DFT results

At the r2SCAN level, Li7N2Br (Cmmm) shows a Br NQCC (absolute value) of 38.8 MHz and a position of the highest-frequency peak in the bromine NQR spectrum of 19.5 MHz.
According to r2SCAN+rVV10, tetragonal AmTl$_9$Po$_6$ (I4/m) has a magnitude of m$_s$(Am) with SOC of 6.26 μ_B and a net spin magnetic moment including spin–orbit interaction of 6.25 μB per formula unit.
According to r2SCAN+rVV10, monoclinic K$_3$Bi$_2$ScSe$_6$ (C2/m) has a NN Sc–Se separation of 2.76 Å, a NN Bi–Se separation of 2.94 Å and a NN K–Se separation of 3.22 Å.
According to r2SCAN, Nb4AuC2 (Cmcm) has a real part of the dielectric function at 633 nm of 0.97 and an imaginary part of the dielectric constant at a wavelength of 633 nm of 24.
At the HSE06 level, orthorhombic Ca$_2$LaMn$_2$O$_7$ (Cmcm) shows a highest Mn on-site moment magnitude within atom-centered spheres of 3.01 μ_B.
According to r2SCAN, Pt2NiIn (I4/mmm) has a total DOS at the Fermi energy calculated with SOC of 0.57 per eV per atom.
According to r2SCAN+rVV10, monoclinic C$_2$H$_4$BrN$_3$ (P2$_1$/c) has a compression modulus of 16 GPa.
At the r2SCAN level, tetragonal Ce$_2$SbON (I-4m2) shows a Ce 5d electron count per atom (filled states) of 1.7, a centre of gravity of the occupied Ce 5d states with respect to the top of the valence band of -3.74 eV, a Ce 4f electron count per atom (filled states) of 1.0, a centre of gravity of the occupied Ce 4f states with respect to the top of the valence band of -1.68 eV, a Sb 5s electron count per atom (filled states) of 1.6 and a centre of gravity of the occupied Sb 5s states with respect to the top of the valence band of -8.71 eV.
At the r2SCAN level, ScAsTe (Pnma) shows a C11 of 136 GPa, a C12 of 59.5 GPa, a C13 of 39.0 GPa, a C22 of 134 GPa, a C23 of 39.9 GPa and a C33 of 120 GPa.
According to r2SCAN, tetragonal LaPd$_5$Sn (P4/mmm) has an imaginary part of the dielectric constant due to interband transitions at 0.5 eV of 9.8, an imaginary part of the dielectric constant due to interband transitions at 0.75 eV of 11, an imaginary part of the dielectric constant due to interband transitions at 1 eV of 23, an imaginary part of the dielectric constant due to interband transitions at 1.25 eV of 26, an imaginary part of the dielectric constant due to interband transitions at 1.5 eV of 24 and an imaginary part of the dielectric constant due to interband transitions at 2 eV of 22.
At the r2SCAN level, monoclinic La$_2$Pd$_3$Sn$_2$ (C2/m) shows an unscreened intraband plasma energy of 3.57 eV, a minimum Drude plasma frequency over polarization directions of 2.32 eV, a lowest-energy plasmon of 12.23 eV, a LSPR quality factor −ε′/ε″ (λ = 633 nm) of 0.09, a solar absorptance of an opaque sample of 44 % and a visible light transmission (VLT) through a 10 nm film of 28 %.
According to r2SCAN, BaSr3Mg8 (R3m) has a volume-specific absorption cross-section σ$_{abs}$/V of a small sphere in H₂O (400–700 nm) of 34 μm²/μm³ and a volume-specific absorption cross-section σ$_{abs}$/V of a small sphere in H₂O (700–1350 nm) of 3.5 μm²/μm³.